First-principles data

When Sc4PAsSb2 (P2/m) is calculated with r²SCAN+SOC, the density of states within about 0.4 eV of the Fermi energy is 0.189 states/eV per atom.
We ran r²SCAN+SOC on ZrTiTa2Si2 (P4mm) and found that its density of states within about 0.4 eV of the Fermi energy is 0.462 states/eV per atom and its ΔE_mix vs. P4/nmm ZrTaSi and P4/nmm TiTaSi is 14.62 meV/atom.